Calculated properties

When the (110) facet of Mn2RuSn [#216] (8.6 Å film) is calculated with r2SCAN (remark: doubtful), the work function is 4.54 eV.
When the (100) surface of La3AuAg3 [Imm2] (9.3 Å film) is calculated with r2SCAN+SOC, the work function is 3.11 eV.
When the (10-10) facet of InLa3Ru [#194] (6.5 Å film) is calculated with PBEsol, the work function is 3.11 eV.
We ran PBEsol on the (11-20) facet of Al2BaGe2La [#164] (6.4 Å film) and found that its work function is 3.67 eV.
We ran r2SCAN on the (010) facet of AgAuBiSe3 [#11] (6.1 Å film) and found that its work function is 4.88 eV.
When the (110) facet of NiY2Zn [#225] (12.1 Å film) is calculated with r2SCAN, the work function is 3.34 eV.
When the (010) surface of Ba5Bi2O2 [C2/m] (5.5 Å film) is calculated with PBEsol, the work function is 2.09 eV.
When a two-dimensional structure of ordered Zr0.25Ti0.75Se2 [#166] (1 layer) is calculated with r2SCAN+rVV10, the work function is 5.46 eV.